- near-interface Si dangling bond with three C back-bonds at SiO2 on both polar faces of 4H-SiC, in model 3, 0.6 Å into the 4H-SiC from interface 1, the Si face, (0001), of 4H-SiC against SiO2, total charge 0, reaction: Si• + NH3 → Si-NH2 + H: r2SCAN + harmonic transition-state theory (remark: one path at one site in one model; the bonds that change differ from those named; the released atom ends up bonded, not free; only H's modes are counted; no tunnelling; not checked against measurements) kH/kD for the forward reaction at 125 °C 5.6, kH/kD for the forward reaction at 400 °C 2.8, deuterium kinetic isotope effect (kH/kD) for the backward reaction at 125 °C 2.5, deuterium kinetic isotope effect (kH/kD) for the backward reaction at 400 °C 1.8
- As_2O≡Ga• defect near the interface of Al2O3 on cation-ended In0.5Ga0.5As(001), 0.5 Å into the In0.5Ga0.5As from interface 1, the upper cation-terminated (001) face of In0.5Ga0.5As against Al2O3, total charge 0, reaction: Ga-H → H in one of that atom's back bonds: r2SCAN + harmonic transition-state theory (remark: one path at one site in one model; the bonds that change differ from those named; only H's modes are counted, with one too many at the saddle; no tunnelling; not checked against measurements) kH/kD for the forward reaction at 125 °C 1.5, kH/kD for the forward reaction at 400 °C 1.2
- Si dangling bond with three Si back-bonds in the near-interface region of Si(001) covered by HfO2, 0.7 Å into the Si from interface 2, the lower (001) face of Si against HfO2, total charge -1, reaction: Si-H + H in a bond of the channel → bare Si + H2: r2SCAN + harmonic transition-state theory (remark: one path at one site in one model; only one step of a longer route, starting from an intermediate; only H's modes are counted; no tunnelling; the same calculation in HSE06 missed its lab check) kH/kD for the forward reaction at 125 °C 1.9, kH/kD for the forward reaction at 400 °C 1.6
- regular O site near the amorphous SiO2/β-Ga2O3(-201) interface, 1.4 Å into the amorphous SiO2 from interface 1, total charge +1, reaction: among the atoms of O-H, a step that breaks Ga-O and O-H and forms O-H: r2SCAN + harmonic transition-state theory (remark: one path at one site in one model; a more direct path may be much lower; only H's modes are counted; no tunnelling; not checked against measurements) kH/kD for the forward reaction at 125 °C 3.9, kH/kD for the forward reaction at 400 °C 2.4
- threefold-coordinated Si atom with one dangling bond and three O neighbours, near the interface between SiO2 and Si0.5Ge0.5(001) strained to the Si lattice, 3.6 Å into the amorphous SiO2 from interface 2, total charge 0, reaction: Si-Cl + H2O → Si-OH + HCl: r2SCAN + harmonic transition-state theory (remark: one path at one site in one model; the reactants have a lower arrangement; only H's modes are counted, with one too many at the saddle; no tunnelling; not checked against measurements) kH/kD for the forward reaction at 125 °C 1.1, kH/kD for the forward reaction at 400 °C 1.0